DFT results

reaction CHC(O)O* + O* → CC(O)O* + OH* on the Ru(10-15) surface; harmonic transition-state theory on rev-vdW-DF2 (remark: this method missed its lab check on barriers); log10 of the forward rate constant in s⁻¹ (200 °C, per site at unit coverages) -3.3; log10 of the forward rate constant in s⁻¹ (300 °C, per site at unit coverages) -0.4; log10 of the forward rate constant in s⁻¹ (400 °C, per site at unit coverages) 1.7; log10 of the backward rate constant in s⁻¹ (300 °C, per site at unit coverages) -2.9
the reaction CCHCHCO* → CCCHCO* + H* on Mo(110); harmonic transition-state theory on RPBE//rev-vdW-DF2; log10 of the forward rate constant in s⁻¹ (200 °C) 2.6; log10 of the forward rate constant in s⁻¹ (300 °C) 4.5; log10 of the forward rate constant in s⁻¹ (400 °C) 5.8; log10 of the backward rate constant in s⁻¹ (300 °C, per site at unit coverages) 3.8